Computed values

formula  space group  case  functional  result
Ge3Se  Cmcm  -  r²SCAN  formation energy from the elements 0.3 eV per atom
Ti4Pt  R-3m  -  r²SCAN+SOC  mean density of states in a window of roughly ±0.2 eV centred on EF 1.247 states/eV per atom
Hg2Br3I  Cm, monoclinic  at 2 GPa  BEEF-vdW  frequency of the lowest Γ-point optical mode (negative values denote imaginary frequencies) 15.69 cm^-1
Rb2PdF3Cl  Amm2, orthorhombic  +2.25% [001]/[010] shear strain  GGA-PBEsol  E_strain 0.452 meV per atom; shearing stress (τ) 0.289 GPa